Computed values

Q: What does ωB97M-V//ωB97X-D3(BJ) give for the formation of rearranged CH₃OCF₂⁻ and neutral F by DEA to CF₃OCH₃ in the gas phase (parent molecule: methyl trifluoromethyl ether) (remark: not checked against measurements)?
A: The minimum energy thermochemically required for the reaction at 0 K is 1.58 eV.

Task: estimate the scalar-relativistic r²SCAN result for an isolated pair of neutral Br and Hg atoms (lowest electronic state found, spin-unrestricted).
Answer: spin-squared expectation value ⟨S²⟩ at 0.35 Å 0.75, spin-squared expectation value ⟨S²⟩ at 0.4 Å 3.77, spin-squared expectation value ⟨S²⟩ at 0.45 Å 0.76, spin-squared expectation value ⟨S²⟩ at 0.5 Å 0.78, spin-squared expectation value ⟨S²⟩ at 0.6 Å 0.76 and spin-squared expectation value ⟨S²⟩ at 0.7 Å 0.76

Task: estimate the r²SCAN+rVV10 result for a free-standing (110) film of 6 cation layers cut from tetragonal (P42/nmc) HfO2 (indexed on a 3.6 × 3.6 × 5.2 Å cell, with 2 × (O replaced by 2 F) on each face per 26 Å² cell) (remark: not checked against measurements; it may have no barrier to the lower form; only metastable).
Answer: mean nearest-neighbor cation–anion distance in cation layer 1 from the surface (two-face average) 2.086 angstrom, mean nearest-neighbor cation–anion distance in cation layer 2 from the surface (two-face average) 2.128 angstrom and mean nearest-neighbor cation–anion distance in cation layer 3 from the surface (two-face average) 2.144 angstrom

Task: estimate the r²SCAN+rVV10 result for oxygen adatom on the clean GaP (110) surface (0.80 adsorbates per nm²) (remark: a bond of the surface opens).
Answer: distortion energy of the surface on adsorption 1.10 eV, adsorbate-surface interaction energy E_int at the adsorbed geometry -5.84 eV, non-local van der Waals contribution to the adsorption energy -0.08 eV, ΔE_ZPE on adsorption 0.08 eV and highest normal-mode wavenumber of the adsorbate in the harmonic approximation 918 cm^-1